Relaxed structures from a DFT study of B at the Σ9 (221)[1-10] symmetric tilt grain boundary in bcc W

They can include metastable forms and reference structures, such as a clean host or a free molecule. Learned potentials proposed many of the starting structures, and made any amorphous part.

A slab (BW148), relaxed in r2SCAN with the first 21 atoms held:
149
Lattice="11.2041 -6.7224 0 2.2408 6.7224 0 0 0 38.45" pbc="T T F"
W 12.135 0.045 17.846
W 3.333 0.087 17.829
W 10.001 1.436 18.449
W 5.567 1.406 18.485
W 1.035 1.242 18.561
W 9.951 -3.811 18.805
W 7.915 3.011 18.934
W 3.298 2.985 18.987
W 7.59 -1.7 19.504
W 4.804 -1.333 19.755
W 4.493 5.34 19.76
W 1.932 5.364 19.775
W 10.347 -1.648 20.003
W 5.712 3.011 20.547
W 1.056 2.975 20.565
W 7.99 -3.815 20.746
W 3.447 1.26 20.946
W 10.169 -5.329 21.072
W 7.964 1.414 21.062
W 1.169 0.076 21.694
W 5.792 0.073 21.661
W 1.037 0.881 6.505
W 5.516 0.884 6.502
W 10.002 0.884 6.495
W 10.002 -4.416 6.942
W 3.276 2.309 6.944
W 7.759 2.308 6.938
W 7.758 -2.925 7.418
W 12.241 -2.926 7.424
W 5.515 3.797 7.423
W 5.515 -1.459 7.868
W 10 -1.458 7.865
W 3.275 5.261 7.873
W 3.275 0.008 8.296
W 7.758 0.008 8.29
W 12.241 0.006 8.294
W 1.036 1.517 8.917
W 5.514 1.521 8.913
W 9.999 1.519 8.908
W 10.001 -3.722 9.436
W 3.276 3.001 9.442
W 7.757 3.003 9.433
W 7.759 -2.221 9.947
W 12.241 -2.224 9.96
W 5.513 4.502 9.958
W 5.515 -0.732 10.477
W 10.003 -0.736 10.473
W 3.276 5.987 10.487
W 10.002 -5.958 11.015
W 3.273 0.768 11.024
W 7.758 0.769 11.008
W 7.761 -4.459 11.563
W 1.038 2.26 11.581
W 5.514 2.268 11.574
W 5.514 -2.957 12.08
W 10.003 -2.967 12.088
W 3.275 3.757 12.104
W 3.273 -1.464 12.612
W 7.762 -1.462 12.592
W 12.243 -1.474 12.617
W 5.513 0.031 13.132
W 10.005 0.022 13.124
W 1.033 0.019 13.151
W 10.004 -5.216 13.665
W 3.273 1.513 13.682
W 7.756 1.525 13.653
W 7.76 -3.716 14.172
W 1.038 3.003 14.216
W 5.518 3.02 14.21
W 5.52 -2.213 14.692
W 10 -2.23 14.713
W 3.275 4.488 14.733
W 12.229 -0.764 15.247
W 3.275 -0.743 15.237
W 7.764 -0.724 15.194
W 9.994 0.774 15.737
W 1.032 0.766 15.79
W 5.522 0.804 15.758
W 10.007 -4.491 16.256
W 3.278 2.277 16.313
W 7.762 2.277 16.271
W 7.767 -2.974 16.823
W 12.218 -2.994 16.982
W 5.532 3.773 16.986
W 5.568 -1.461 17.241
W 9.942 -1.487 17.325
W 3.254 5.228 17.321
W 7.78 0.114 17.778
W 10.208 0.097 21.804
W 3.484 -1.484 22.207
W 8.003 -1.486 22.209
W 12.386 -1.496 22.284
W 3.457 3.746 22.508
W 5.73 -2.976 22.586
W 10.187 -2.993 22.705
W 1.235 2.256 23.238
W 5.703 2.262 23.206
W 7.955 -4.476 23.312
W 3.475 0.781 23.726
W 10.205 -5.952 23.806
W 7.951 0.78 23.774
W 5.719 -0.746 24.271
W 10.191 -0.741 24.347
W 3.475 5.961 24.285
W 7.959 -2.215 24.821
W 12.435 -2.238 24.83
W 5.709 4.488 24.784
W 3.466 3.005 25.298
W 7.956 3.011 25.314
W 10.201 -3.714 25.367
W 5.712 1.515 25.83
W 1.238 1.511 25.86
W 10.197 1.517 25.886
W 3.469 0.023 26.364
W 7.953 0.017 26.396
W 12.441 0.015 26.404
W 5.713 -1.473 26.881
W 3.47 5.241 26.904
W 10.195 -1.487 26.962
W 5.708 3.757 27.394
W 7.957 -2.983 27.489
W 12.439 -2.992 27.485
W 10.199 -4.475 28.014
W 3.482 2.248 27.974
W 7.952 2.249 27.971
W 5.706 0.746 28.488
W 10.186 0.748 28.542
W 1.246 0.753 28.524
W 3.474 -0.74 29.014
W 12.429 -0.734 29.049
W 7.945 -0.742 29.056
W 5.705 -2.218 29.541
W 3.476 4.485 29.582
W 10.196 -2.265 29.682
W 5.739 2.995 29.99
W 7.956 -3.724 30.15
W 1.256 2.994 30.111
W 10.208 -5.2 30.545
W 7.947 1.524 30.641
W 3.491 1.544 30.672
W 1.23 0.038 31.026
W 10.208 0.051 31.042
W 5.706 0.065 31.103
W 3.42 -1.476 31.537
W 7.932 -1.39 31.517
W 12.428 -1.37 31.46
B 4.067 3.596 31.575
W 5.661 -2.861 31.972
W 5.708 2.388 32.418

A slab (W148), relaxed in r2SCAN with the first 21 atoms held:
148
Lattice="11.2041 -6.7224 0 2.2408 6.7224 0 0 0 38.45" pbc="T T F"
W 12.135 0.045 17.846
W 3.333 0.087 17.829
W 10.001 1.436 18.449
W 5.567 1.406 18.485
W 1.035 1.242 18.561
W 9.951 -3.811 18.805
W 7.915 3.011 18.934
W 3.298 2.985 18.987
W 7.59 -1.7 19.504
W 4.804 -1.333 19.755
W 4.493 5.34 19.76
W 1.932 5.364 19.775
W 10.347 -1.648 20.003
W 5.712 3.011 20.547
W 1.056 2.975 20.565
W 7.99 -3.815 20.746
W 3.447 1.26 20.946
W 10.169 -5.329 21.072
W 7.964 1.414 21.062
W 1.169 0.076 21.694
W 5.792 0.073 21.661
W 1.036 0.881 6.505
W 5.516 0.884 6.501
W 10.002 0.884 6.495
W 10.002 -4.416 6.941
W 3.276 2.309 6.943
W 7.759 2.307 6.937
W 7.758 -2.925 7.417
W 12.241 -2.926 7.423
W 5.514 3.797 7.422
W 5.515 -1.459 7.867
W 10 -1.458 7.864
W 3.274 5.261 7.872
W 3.275 0.007 8.295
W 7.758 0.008 8.29
W 12.241 0.005 8.293
W 1.035 1.517 8.916
W 5.514 1.521 8.913
W 9.998 1.518 8.907
W 10.001 -3.722 9.435
W 3.275 3.001 9.441
W 7.757 3.003 9.432
W 7.759 -2.221 9.947
W 12.24 -2.224 9.96
W 5.513 4.502 9.957
W 5.514 -0.733 10.476
W 10.003 -0.736 10.473
W 3.276 5.986 10.486
W 10.001 -5.958 11.014
W 3.273 0.768 11.024
W 7.757 0.769 11.008
W 7.761 -4.46 11.562
W 1.038 2.26 11.58
W 5.514 2.267 11.574
W 5.514 -2.957 12.08
W 10.003 -2.967 12.087
W 3.275 3.757 12.104
W 3.272 -1.465 12.612
W 7.761 -1.462 12.592
W 12.242 -1.474 12.616
W 5.513 0.031 13.131
W 10.004 0.022 13.124
W 1.032 0.019 13.15
W 10.004 -5.216 13.664
W 3.273 1.513 13.682
W 7.756 1.525 13.653
W 7.76 -3.716 14.172
W 1.038 3.003 14.216
W 5.517 3.02 14.21
W 5.52 -2.214 14.691
W 10 -2.23 14.713
W 3.275 4.488 14.733
W 12.229 -0.764 15.246
W 3.275 -0.743 15.237
W 7.764 -0.724 15.194
W 9.994 0.774 15.737
W 1.032 0.766 15.789
W 5.522 0.804 15.758
W 10.007 -4.491 16.255
W 3.277 2.277 16.312
W 7.761 2.277 16.271
W 7.767 -2.975 16.823
W 12.218 -2.993 16.982
W 5.532 3.773 16.986
W 5.568 -1.461 17.241
W 9.941 -1.487 17.325
W 3.254 5.228 17.321
W 7.78 0.114 17.778
W 10.208 0.098 21.804
W 3.483 -1.484 22.207
W 8.003 -1.485 22.209
W 12.386 -1.496 22.284
W 3.457 3.746 22.505
W 5.731 -2.974 22.587
W 10.187 -2.992 22.706
W 1.235 2.256 23.239
W 5.703 2.264 23.207
W 7.955 -4.475 23.311
W 3.475 0.782 23.726
W 10.206 -5.952 23.806
W 7.952 0.781 23.775
W 5.719 -0.745 24.27
W 10.191 -0.74 24.348
W 3.476 5.961 24.286
W 7.96 -2.214 24.821
W 12.439 -2.236 24.831
W 5.707 4.49 24.783
W 3.466 3.006 25.3
W 7.958 3.013 25.312
W 10.2 -3.714 25.366
W 5.712 1.518 25.826
W 1.238 1.509 25.858
W 10.196 1.518 25.887
W 3.472 0.027 26.367
W 7.951 0.019 26.396
W 12.441 0.016 26.407
W 5.712 -1.473 26.881
W 3.471 5.24 26.921
W 10.197 -1.486 26.963
W 5.714 3.754 27.389
W 7.954 -2.983 27.489
W 12.44 -2.99 27.479
W 10.196 -4.477 28.013
W 3.48 2.256 27.967
W 7.951 2.252 27.972
W 5.712 0.748 28.487
W 10.183 0.749 28.548
W 1.247 0.754 28.522
W 3.477 -0.729 29.016
W 7.944 -0.743 29.055
W 12.437 -0.738 29.052
W 5.708 -2.231 29.545
W 3.467 4.489 29.604
W 10.192 -2.258 29.678
W 5.692 3.023 29.991
W 7.961 -3.731 30.149
W 1.257 2.997 30.088
W 10.199 -5.198 30.547
W 3.498 1.515 30.653
W 7.933 1.54 30.652
W 1.235 0.041 31.02
W 10.214 0.051 31.039
W 5.71 0.074 31.103
W 3.476 -1.436 31.516
W 7.925 -1.393 31.513
W 12.455 -1.391 31.46
W 5.645 -2.883 31.972
W 5.604 2.411 32.338
